Calculated properties

At the PBEsol level, perovskite SrTaNO2 (I4/mcm) (+3% biaxial strain in the (100) plane) shows an average electron effective mass of 0.45 m0.

At the r2SCAN level, CdBe4S3Se2 (R3m) shows an average electron effective mass of 0.50 m0.

At the PBEsol level, Sc2GaAlN4 (P4/mmm) shows an average electron effective mass of 0.29 m0.

According to PBE, In2GaAlN4 (I-42m, tetragonal) has an average electron effective mass of 0.10 m0.

At the PBEsol level, InGaAl2O6 (R3, rhombohedral) (ε_biax = -2.4% in the (10-10) plane) shows an average electron effective mass of 0.31 m0.

Experiment gives KBr (Fm-3m) an electron mass of 0.7 m_e (polaron, cyclotron resonance). At the PBE level, B1 KBr shows an average electron effective mass of 0.38 m0.

At the r2SCAN level, K2CaC2O6 (R-3m) (-1.5% biaxial strain in the (0001) plane) shows an average electron effective mass of 0.79 m0.

According to PBEsol, NaH2AlCO5 (Imma, orthorhombic) (+1% [001] uniaxial strain) (remark: doubtful) has an average electron effective mass of 1.58 m0.